Computed values

Compound & System & Functional & Remark & Result \\
\hline
low-density amorphous InGaZnO$_{4}$ (5.24 g/cm³) & O atom (neighbours Ga at 1.98 Å (which has 5 O), Ga at 2.05 Å (4 O), In at 2.08 Å (3 O); 2.33 Å from the defect) at an O vacancy with one H 2.5 Å away (charge 0; as H on metal; the missing O was bonded to 1 In, 1 Ga and 1 Zn; the metals nearest to the vacant site are In at 2.0 Å, Zn at 2.2 Å, In at 2.6 Å, Ga at 3.1 Å and Zn at 3.1 Å) & LAK on r²SCAN geometries & a learned potential made the glass; this form is never the stable one in HSE06 & s-projected atomic spin population (PAW sphere) 0.003 electrons; α minus β p-electron population in the atom's PAW sphere 0.058 electrons \\
Ga-Zn-O in the amorphous phase (Ga:Zn at. ratio 1:5) & H atom (neighbours Zn at 1.74 Å (which has 3 O), Zn at 1.80 Å (3 O), Ga at 2.15 Å (3 O); nearest O at 2.55 and 2.60 Å) at an O vacancy holding one H (charge 0; as H on metal; the missing O was bonded to 1 Ga and 2 Zn; nearest metals Ga at 1.6 Å, Zn at 1.9 Å, Zn at 1.9 Å, Zn at 2.9 Å and Ga at 3.2 Å) & r²SCAN & a learned potential made the glass; it may ionize in a larger cell; this form is never the stable one in HSE06 & s-projected atomic spin population (PAW sphere) 0.054 electrons \\
amorphous In-Ga-Zn oxide (In:Ga:Zn = 1:1:4) & H atom (neighbours Ga at 1.68 Å (which has 4 O), Zn at 1.71 Å (4 O), Zn at 2.20 Å (4 O); nearest O at 2.38 and 2.41 Å) at an O vacancy holding one H (charge 0; as H on metal; the missing O was bonded to 2 Ga and 2 Zn; nearest metals Ga at 1.8 Å, Zn at 1.8 Å, Zn at 2.5 Å, Ga at 2.6 Å and Zn at 3.3 Å) & r²SCAN & a learned potential made the glass; it may ionize in a larger cell; this form is never the stable one in HSE06 & s-projected atomic spin population (PAW sphere) 0.003 electrons \\
In-Ga-Zn oxide (amorphous, 1:1:2 metal atomic ratio) & H atom (neighbours Zn at 1.80 Å (which has 3 O), In at 1.87 Å (5 O), In at 2.38 Å (4 O); nearest O at 2.63 and 2.75 Å) at an O vacancy holding one H (charge 0; as H on metal; the missing O was bonded to 3 In and 1 Zn; nearest metals Zn at 1.9 Å, In at 2.0 Å, In at 2.3 Å, In at 2.6 Å and Zn at 3.7 Å) & r²SCAN & a learned potential made the glass; it may ionize in a larger cell; this form is never the stable one in HSE06 & s-projected atomic spin population (PAW sphere) 0.019 electrons \\